Computed values

Compound & Space group & Method & Result & measured \\
\hline
tetragonal Rb2MgCdAs2 & #115 & HSE06 hybrid DFT & calculated smallest valence-to-conduction band separation at the same k-point 1.27 eV; calculated E_gap with SO coupling 1.10 eV & - \\
orthorhombic Ba2GaTiS5 & #36 & r²SCAN+rVV10 & electric field gradient V_zz at Ga -4.51 ×10²¹ V/m²; EFG asymmetry (Ga) 0.52; Ga NQCC (absolute value) 18.6 MHz; highest ν_NQR(Ga) 9.72 MHz; electric field gradient V_zz at Ti 5.80 ×10²¹ V/m²; EFG asymmetry (Ti) 0.20 & - \\
monoclinic Rb4H2ClF & #10 & r²SCAN+rVV10 & F 2p electron count per atom (filled states) 5.8; centroid of the occupied F 2p PDOS (E_VBM = 0) -3.03 eV & - \\
tetragonal Ca2MgIn5 & #139 & r2SCAN meta-GGA & unscreened Drude plasma frequency ħω_p 6.06 eV; unscreened plasma energy (minimum over polarisation directions) 5.69 eV; lowest plasmon energy ħω_pl 11.48 eV; localized surface plasmon resonance quality factor −ε_1/ε_2 at 633 nm 1.6; solar absorptivity of the opaque material 19 %; luminous transmittance of a 10 nm thick film 23 % & - \\
orthorhombic Y4Ga3Sn & #25 & r2SCAN meta-GGA & electric field gradient V_zz at Sn -10.0 ×10²¹ V/m²; EFG asymmetry (Sn) 0.18 & - \\
rhombohedral RbK2YCl6 & #146 & r²SCAN+rVV10 & electron band mass 12.00 m₀ & - \\
ZrTiInAl & P4mm & r2SCAN meta-GGA & electric field gradient V_zz at Zr 3.45 ×10²¹ V/m²; EFG asymmetry (Zr) 0.00; Zr NQCC (absolute value) 14.7 MHz; highest ν_NQR(Zr) 4.41 MHz; electric field gradient V_zz at Ti 2.90 ×10²¹ V/m²; EFG asymmetry (Ti) 0.00 & - \\
GaAlSb2 & I-42d & HSE06 hybrid DFT & calculated smallest valence-to-conduction band separation at the same k-point 1.57 eV; calculated E_gap with SO coupling 1.19 eV; calculated direct band gap with SOC 1.35 eV & - \\
VCo8 & I4/mmm & r2SCAN meta-GGA & Bader volume averaged over V sites 9.4 Å^3; Bader volume averaged over Co sites 11.2 Å^3 & - \\
orthorhombic LaRhAl & #57 & r2SCAN meta-GGA & La 5d electron count per atom (filled states) 2.2; barycentre of the filled part of the La 5d band referenced to the Fermi energy -2.26 eV; La 4f electron count per atom (filled states) 0.2; barycentre of the filled part of the La 4f band referenced to the Fermi energy -1.82 eV; Rh 4d electron count per atom (filled states) 8.4; barycentre of the filled part of the Rh 4d band referenced to the Fermi energy -2.59 eV & - \\
Mg2Pd3Pt3 & Pmmm & r2SCAN meta-GGA & lightness (L*) 83; a* coordinate in CIELAB color space -1; b* (CIELAB color) 1; metric chroma C*_ab 2 & - \\
trigonal Nb6Mo2Ga & #164 & r2SCAN meta-GGA & partial DOS of Nb 4d states at E_F per eV and Nb atom 0.59; partial DOS of Mo 4d states at E_F per eV and Mo atom 0.35; partial DOS of Ga 4s states at E_F per eV and Ga atom 0.060; partial DOS of Ga 4p states at E_F per eV and Ga atom 0.28 & - \\
tetragonal CaAuZn2Sn & #107 & r2SCAN meta-GGA & ε_1 at 633 nm 1.5; Im(ε) at 633 nm 22 & - \\
Zr4GeP & P4/mcc & r2SCAN meta-GGA & ρλ product along the least favorable axis 58.5 ×10⁻¹⁶ Ω m² & - \\
hexagonal La2Co2Br & #187 & r2SCAN meta-GGA & Br 4p electron count per atom (filled states) 5.4; barycentre of the filled part of the Br 4p band referenced to the Fermi energy -5.89 eV & - \\
tetragonal LaRh5SbP2 & #123 & r2SCAN meta-GGA & N(E_F) including spin-orbit coupling 0.31 per eV per atom & - \\
ScAm3O6 & R-3 & r2SCAN meta-GGA & local magnetic moment on Am 5.39 μ_B & - \\
rhombohedral La2MgPdO6 & #148 & r2SCAN meta-GGA & volume per atom 12 Å³/atom & - \\
orthorhombic LaAlO3 & #63 & r2SCAN meta-GGA & electron DOS mass m_de 0.52 m₀; 300 K effective density of conduction-band states N_C 9.4e+18 cm^-3; splitting between the lowest and second-lowest conduction bands 0.55 eV; hole mass 3.9 m₀; m_dh* 5.9 m₀; 300 K effective density of valence-band states N_V 3.6e+20 cm^-3 & - \\
orthorhombic MgPdF4 & #65 & r2SCAN meta-GGA & elastic stiffness C11 212 GPa; elastic stiffness C12 21.9 GPa; elastic stiffness C13 54.1 GPa; elastic stiffness C22 196 GPa; elastic stiffness C23 101 GPa; elastic stiffness C33 168 GPa & - \\
tetragonal Zr2Ti2SbAs & #107 & r2SCAN meta-GGA & enthalpy of formation -0.9 eV/atom & - \\
delafossite AgCrO2 & R-3m & GW (G0W0@r²SCAN) & calculated electronic band gap 2.5 eV & band gap = 1.68 eV \\
orthorhombic CrPS3 & #62 & r²SCAN+rVV10 & volume per atom 20 Å³/atom & - \\
cubic GdAu & #221 & r2SCAN meta-GGA & ε_1 at 633 nm -4.2; Im(ε) at 633 nm 10 & - \\
ScRuSn & P4/nmm & r2SCAN meta-GGA & wavelength of the reflectance dip 570 nm; reflectivity at the dip 40 % & - \\
alpha-AgVO3 & - & r2SCAN meta-GGA & elastic stiffness C46 -5.4 GPa & - \\
monoclinic C13H17N3O & #9 & r²SCAN+rVV10 & m_h* (∥ c) 6.0 m₀; b-axis hole effective mass 44 m₀ & - \\
tetragonal Sc2AuSi2 & #127 & r2SCAN meta-GGA & partial DOS of Sc 3d states at E_F per eV and Sc atom 0.75; partial DOS of Au 5d states at E_F per eV and Au atom 0.13; partial DOS of Si 3p states at E_F per eV and Si atom 0.21 & - \\
monoclinic Tl2Sn3Se6 & #12 & r²SCAN+rVV10 & volume-normalized absorption cross section of a small nanosphere in water (400–700 nm) 8.6 μm²/μm³; volume-normalized absorption cross section of a small nanosphere in water (700–1350 nm) 5.2 μm²/μm³ & - \\
hexagonal TbRh3B2 & #191 & r2SCAN meta-GGA & ρλ product along the least favorable axis 28.1 ×10⁻¹⁶ Ω m² & - \\
monoclinic Rb2FePu3O12 & #12 & r²SCAN+U & Rb 4p electron count per atom (filled states) 6.0; centroid of the occupied Rb 4p PDOS (E_VBM = 0) -9.84 eV; Fe 3d electron count per atom (filled states) 5.5; centroid of the occupied Fe 3d PDOS (E_VBM = 0) -6.11 eV; Pu 6d electron count per atom (filled states) 1.6; centroid of the occupied Pu 6d PDOS (E_VBM = 0) -3.67 eV & - \\
tetragonal Ba2Pt3CuSb4 & #115 & r2SCAN meta-GGA & ω_p 3.83 eV; square root of the mean-square Fermi velocity 5.16 ×10⁵ m/s; ρ_0 × λ 19.8 ×10⁻¹⁶ Ω m²; minimum plasma energy ħω_p 2.45 eV; max. plasma freq. 4.35 eV; ρ_0λ along the best axis 15.4 ×10⁻¹⁶ Ω m² & - \\